First-principles data

corundum (aluminum(III) oxide), hafnium atom occupying an aluminum lattice site neighboring a calcium atom occupying an aluminum lattice site, charge +2, spin 1, about C1 symmetry, nucleus: Ca with 6 O at 2.06 to 2.38 Å, part of the defect, 4.13 Å from the atom with the most spin by PBEsol on HSE06 geometries (remark: the isotropic part lacks core polarization) => a_iso for calcium-43 -7.70 MHz, anisotropic ⁴³Ca hyperfine constant b (A∥ = a + 2b) -1.66 MHz
Sn_Ga near the a-Al2O3/a-InGa3Zn2O8 interface, d = 0.7 Å from interface 1 into a-InGa3Zn2O8, local coordination 4 × O by HSE06 hybrid DFT (remark: one site in one model; the glass itself may hold the carrier; includes a wider rearrangement of the stack; not converged with the cell's size; this method missed its lab check) => thermodynamic transition level ε(+1/-1) relative to the valence band maximum of amorphous InGa3Zn2O8 2.81 eV, thermodynamic transition level (+1/-1), energy below the conduction band minimum of amorphous InGa3Zn2O8 0.05 eV, thermodynamic transition level ε(+1/-1) relative to the valence band maximum of amorphous Al2O3 2.55 eV, thermodynamic transition level (+1/-1), energy below the conduction band minimum of amorphous Al2O3 2.88 eV
short-circuited capacitor of tetragonal P4mm BaTiO3 (001) between a SrO-terminated SrRuO3(001) bottom electrode and an Ir(001) top electrode, thickness 17 cation planes, TiO2 ending, SrRuO3 (cubic perovskite) and Ir (fcc) strained to fit the film, abrupt monodomain, downward polarization reached by spontaneous reversal of an initially upward one by r²SCAN+rVV10 (remark: not checked against measurements) => out-of-plane strain ε33 at the film's midplane (reference: bulk at the same in-plane lattice) -0.3 %, mean bulk cation–anion polar displacement along the out-of-plane direction 0.14 Å
C_O with added H near the a-Al2O3/a-InGaZnO4 interface, distance from interface 2 into the amorphous InGaZnO4: 3.5 Å by HSE06 hybrid DFT (remark: one site in one model; a nearby site is lower; a lower state of another sort isn't counted; includes a wider rearrangement of the stack; an unsure charge correction; not checked against measurements) => detachment energy of hydrogen as a free atom, with the charge state staying at +4 1.11 eV
β-gallium sesquioxide [C2/m], oxygen-site vacancy neighboring a zinc atom occupying a gallium lattice site, charge 0, spin 1/2, on the O site with 3 Ga at a mean 1.91 Å and the Ga site with 6 O at a mean 2.00 Å, about C1 symmetry, nucleus: O with 3 Ga at 1.84 to 1.95 Å, 1.85 Å from the atom with the most spin by HSE06 hybrid DFT (remark: this charge is never the stable one) => ¹⁷O A-tensor eigenvalue of smallest magnitude -40.7 MHz, principal component of A(¹⁷O) with the second-largest magnitude -41.4 MHz, ¹⁷O HFC principal value Aii (greatest in magnitude) -72.3 MHz, core-polarization contribution to the ¹⁷O isotropic hyperfine coupling constant 7.68 MHz
amorphous oxide of In and Ga in the atomic ratio 1:1, O atom (bonded to 1 In and 2 Ga; 3.72 Å from the defect) at an O vacancy (charge +2; the missing O was bonded to 1 In and 2 Ga; nearest metals Ga at 2.2 Å, Ga at 2.3 Å, In at 2.5 Å, Ga at 2.8 Å and Ga at 3.6 Å) by LAK on r²SCAN geometries (remark: such values missed their lab check; a learned potential made the glass) => ¹⁷O quadrupole coupling constant (C_Q) 4.12 MHz
aqueous [Pt(NH3)2(OH)4], octahedral, singlet by B3LYP-D4/C-PCM with no outer waters => highest vibrational wavenumber in the harmonic approximation 3780 cm^-1
rutile TiO2 [P42/mnm], Tc on Ti's site, charge +3, atom: O with 1 Tc at 1.80 Å and 2 Ti at 2.14 Å, 1.8 Å from the defect by HSE06 ΔSCF on r²SCAN geometries (remark: such values missed their lab check) => binding-energy shift of the O 1s photoemission peak from its position in the defect-free material 0.88 eV
vapor-phase oxidative addition (OA) step Pt(CH2CHCH2)2 + N2H4 → Pt(CH2CHCH2)2(NH2)2 by PW6B95-D3(BJ)//ωB97X-D3(BJ) (remark: the same calculation in ωB97M-V missed its lab check on activation energies; spin-contaminated) => enthalpy barrier at 298 K with respect to the free reactants on the singlet potential energy surface 214.3 kJ mol⁻¹
dysprosium sesquioxide [Ia-3], platinum interstitial defect by G0W0 from r²SCAN + r²SCAN relaxation energies (remark: a lower state may be missing; spin-orbit coupling matters here, and is left out; less sure for a partly filled d or f shell; the host's gap may be too narrow; not converged with the cell's size; not checked against measurements) => transition level (+2/0) above Ev 2.40 eV, transition level (0/−2) above Ev 4.00 eV
reaction AlH(Me-amd)* → Al(Me-amd)* + H* on Al/Ru-terminated RuAl(110), Me-amd: N,N'-dimethylacetamidinate by r²SCAN+rVV10//rev-vdW-DF2 (remark: the same calculation in rev-vdW-DF2 missed its lab check; the slab's lower magnetic state isn't used; the top lies below the separated reactants or products) => activation barrier relative to the adsorbed reactant 0.10 eV
clean Cu(111), intact adsorbed Me2S2, θ = 1.14 nm⁻² by r²SCAN on r²SCAN+rVV10 geometries (remark: at best metastable, as a reacted form is lower) => work function Φ of the adsorbate/substrate system 3.33 eV
WSi2 [I4/mmm], free-standing 1.14 nm thick (110) film, 5 atomic layers, with 5.6 F atoms/nm² adsorbed in an ordered layer on the top face, 300 K, current along [1-10] by RPBE on rescaled r²SCAN geometries (remark: not checked against measurements; functionals differ widely on its moments) => width-normalised ballistic conductance for a chemical potential shift of -0.2 eV 4.89 G₀/nm, width-normalised ballistic conductance for a chemical potential shift of -0.1 eV 5.75 G₀/nm, width-normalised ballistic conductance for a chemical potential shift of +0.1 eV 5.54 G₀/nm, width-normalised ballistic conductance for a chemical potential shift of +0.2 eV 5.90 G₀/nm
the aqueous cleavage of the Ge-O bond of Ge(GeH3)2(OH)-OGeH3 (a cluster model of germanium's native oxide) by HF2⁻, 3 further explicit waters, etchant at 1 mol/L, associative path by r²SCAN-D4/SMD//B3LYP-D4 (remark: this method missed its lab check; no saddle was found, so a constrained structure stands in for it; in ωB97M-V/SMD it lies below a neighboring minimum, so is no barrier from that side) => Gibbs free energy of TS2 (Ge–O bond cleavage) relative to the separated reactants at 25 °C 29.3 kJ mol⁻¹
α-cristobalite SiO2(101) with 4.9 single silanols per nm², band of the O-H stretch of weakly hydrogen-bonded OH bonded to Si (the highest in wavenumber of 3 such; one mode per cell) at the reacting site after the step O-H* + HfI4 → O-HfI3* + HI, 1.6 nm² cell by r²SCAN+rVV10 (remark: such values missed their lab check in r2SCAN+rVV10; the product may have lower forms) => harmonic frequency 3782 cm^-1, harmonic frequency with H replaced by D 2755 cm^-1
titanium monosilicide [Pnma], tantalum diffusing by the vacancy mechanism, substituting for Ti, with an Ti vacancy partner, cell setting b < c < a by r2SCAN meta-GGA => net Bader charge of the Ta atom in the transition state 0.71 e, magnetic moment of Ta at the transition state 0.38 μB, relaxation volume at the saddle point 4.8 Å3, d_min(Ta-Si) at the TS 2.38 Å, d_min(Ta-Ti) at the TS 2.91 Å
initially bare Mo(110), then modified (added N: 3.6 per nm²), recoil ejection of Mo from the surface, kick along the outward normal to the Mo atom, which has 10 Mo-Mo and 1 Mo-N bonds to the surface and lies 1.08 Å below the highest atom, 0.84 nm² cell at 0 K by PBEsol on r²SCAN geometries (remark: the same calculation in r2SCAN missed its lab check on differences between elements' cohesive energies) => single-point removal energy of neutral Mo with no geometry optimization 10.38 eV
gas-phase dissociative ionization e⁻ + Y(NH2)(NMe2)2 → Y(NMe2)2 + NH2⁺ + 2 e⁻ by ωB97M-V//ωB97X-D3(BJ) (remark: not checked against measurements) => 0 K thermochemical threshold energy 15.33 eV
Ga vacancy point defect near the junction of GaN(0001) and Al0.25Ga0.75N lattice-coherent with it in the plane, 6.1 Å into the Al0.25Ga0.75N from interface 2, the N face, (000-1), of GaN against Al0.25Ga0.75N, at a site bonded to 4 N, Fermi level at the VBM of GaN, against α-Ga by r2SCAN meta-GGA (remark: one site in one model; not checked against measurements) => formation energy (q = 0) 7.44 eV, formation energy (q = -1) 8.30 eV, formation energy (q = -2) 9.51 eV, formation energy (q = -3) 11.12 eV
H2O(ads) → OH(ads) + H(ads) on MeCp-covered Ir(211) (1.6 MeCp/nm²), A = 1.82 nm² by rev-vdW-DF2 (remark: not checked against measurements) => reaction energy E_rxn, non-interacting separate adsorbates -0.74 eV
Zn4SeS3 [P-43m], scandium atom occupying a zinc lattice site, alloy with ordered site occupancies by r2SCAN meta-GGA => Bader charge of the Sc atom in charge state +1 1.84 e
P migration toward the Al/Sc-terminated (111) face of Al3Sc from just beneath it, 1.1 P atoms/nm², from the lowest-energy site at a depth of 2.15–4.3 Å to the lowest-energy site within 2.15 Å below the surface by RPBE on rescaled rev-vdW-DF2 geometries (remark: not checked against measurements; a host atom moved far off its site; metastable, as a structure with a displaced host atom lies over 1 eV lower; the saddle leads to a state with a displaced host atom; not the effective barrier, as the route passes a lower minimum that would trap the atom) => energy of the saddle point relative to the starting site, without zero-point energy 0.29 eV
activated complex in the gas-phase protolytic reaction between SiH2FI and HF that yields SiH2F2 and HI, on the S = 0 spin surface by ωB97X-D3(BJ) => length of the breaking Si–I bond 2.70 Å, breaking-bond Si-I MBO 0.76, length of the breaking H–F bond 1.00 Å, breaking-bond H-F MBO 0.72, incipient Si–F bond distance 1.97 Å, forming-bond Si-F Mayer BO 0.47
alpha-quartz germanium(IV) oxide, fluorine atom occupying an oxygen lattice site neighboring an aluminum atom occupying a germanium lattice site, lowest-energy configuration for each charge state by DD-r²SCAN (remark: the supercell may bias an open shell's anisotropy; not checked against measurements) => lowest principal elastic dipole moment at charge +1 and EF = Ev (positive sign: defect expands the lattice) -0.2 eV, intermediate principal component of the defect elastic dipole in charge state +1, Fermi energy at the valence-band maximum, positive for a defect that expands the host 0.3 eV, P1 in the +1 charge state for EF = Ev (elastic dipole principal values ordered P1 ≥ P2 ≥ P3, positive for dilatation of the crystal) 1.7 eV
reaction CH3OH* → CH2OH* + H* on Ru(10-15) precovered with 0.6 p-cymene per nm², 1.69 nm² cell, cymene: p-cymene by harmonic transition-state theory on rev-vdW-DF2 (remark: this method missed its lab check on clean surfaces' barriers; the search may have missed a lower arrangement of the layer; any barrier to entering the layer is left out) => log10 of the reactive sticking coefficient at 300 °C, neglecting site blocking by the layer 0.0
ionizing electron–Ni(C2H4)(CO)2 collision in the gas phase that yields the Ni(C2H4)(CO) cation, a neutral CO fragment and 2 free electrons by CCSD(T)//ωB97X-D3(BJ) (remark: not checked against measurements; some of this molecule's thresholds have a large triples correction) => 0 K thermochemical threshold energy 9.03 eV
the aqueous cleavage of the Si-H bond of SiH(SiH3)(OH)-H (a cluster model of silicon) by water, 3 further explicit waters, in pure water, associative path by PBE0-D3(BJ)/SMD//B3LYP-D4 (remark: this method missed its lab check; in ωB97M-V/SMD it lies below a neighboring minimum, so is no barrier from that side) => relative Gibbs free energy of TS1 (Si-O bond forming and 2 H transfers, 25 °C, separated reactants set to zero) 79.4 kJ mol⁻¹
amorphous La2Si2O7, reaction La-O + CH3OH → La-OCH3 + H-O of one molecule with one La-O bond, mean over 3 typical bonds by r²SCAN on r²SCAN+rVV10 geometries (remark: the same calculation in r2SCAN+rVV10 missed its lab check on reaction energies; a learned potential made the glass; the search is unsure in glasses with a metal) => ΔEr with respect to the isolated gas molecule and the empty glass host (exothermic if < 0) 1.50 eV
cluster of 6 Nb atoms on a single layer of 1T-PtSe2, putative global minimum, unreacted with the surface by rev-vdW-DF2 (remark: the same calculation in r2SCAN+rVV10 missed its lab check; an atom lies within the surface; includes the cost of undoing the adatoms' reaction with the surface; a much lower form may have been missed; a larger cell may hold a lower, longer shape; includes a reaction with the surface; rests on an intact structure that is metastable against reacting with the surface; the flat form isn't level) => average adatom–adatom binding energy per atom of the cluster, isolated-adatom reference (positive = attractive) -1.19 eV
elementary step CH2C(CH)N* → CH2CN* + CH* over Al/Cu-terminated η2-CuAl(001) with lattice axes ordered b < c < a by RPBE//rev-vdW-DF2 (remark: the surface itself rearranges) => activation barrier relative to the adsorbed reactant 1.40 eV
titanium(III) nitride [Fm-3m], periodically ordered alloy containing 1 Mo_Ti per 8 Ti lattice sites, neutral Ti7MoN8 cell of symmetry Fm-3m, in tension along [100], other stresses relaxed by r2SCAN meta-GGA (remark: not checked against measurements; earlier instabilities weren't tested; the pure host has one before its peak; too small to tell from the k-mesh's error) => Δσ_ideal/σ_ideal(pure host) 0.0 %
metallic silver [Fm-3m], He interstitial at the 1/2⟨110⟩ edge dislocation, b = 1/2⟨110⟩, ξ ∥ ⟨112⟩, (111) glide plane, defect repeated periodically every 9.9 Å along the line by RPBE on PBEsol geometries (remark: the same calculation in r2SCAN missed its lab check) => segregation energy to the dislocation, sign chosen so that positive means attraction 0.74 eV